Computed values

r2SCAN with spin–orbit coupling predicts that Cs6AlAs3 in P21/m has a SOC-induced valence-band spin splitting of 0.00 meV, a valence-band spin-splitting coefficient α of 0.00 eV Å, a conduction-band spin splitting of 0.00 meV and a conduction band spin splitting parameter α_c of 0.00 eV Å.
r2SCAN predicts that Co2Ga2Zn in #127 has a CIELAB lightness L* of 77, an a* of -1, a b* of 7 and a colour coordinate C* (CIELAB) of 7.
r2SCAN+rVV10 gives PuSb in Fm-3m a plutonium 6d occupation number per atom of 2.2, a plutonium 5f occupation number per atom of 5.3, a Pu 5f-band center vs. E_F (occupied states) of -1.22 eV, an antimony 5s occupation number per atom of 1.4, a Sb 5s-band center vs. E_F (occupied states) of -8.87 eV and an antimony 5p occupation number per atom of 3.5.
r2SCAN gives Al6CoSr in #123 a cobalt 3d occupation number per atom of 8.1, a Co 3d-band center vs. E_F (occupied states) of -1.33 eV, an aluminum 3p occupation number per atom of 2.3 and an Al 3p-band center vs. E_F (occupied states) of -2.99 eV.
r2SCAN+rVV10 predicts that Br8K2NpPu in #2 has a net magnetic moment μ of 0.8 Bohr magnetons per atom.
r2SCAN predicts that Cd2HfIn in #123 has a worst-axis ρ_0λ of 20.7 ×10⁻¹⁶ Ω m².
r2SCAN predicts that MgRh2Y in #123 has an Y 4d projected DOS at the Fermi level (states/eV per Y atom) of 0.23 and a Rh 4d projected DOS at the Fermi level (states/eV per Rh atom) of 0.37.
r2SCAN+U+rVV10 gives MnS2O6F2 in P-3 an electron effective mass of 0.61 mₑ.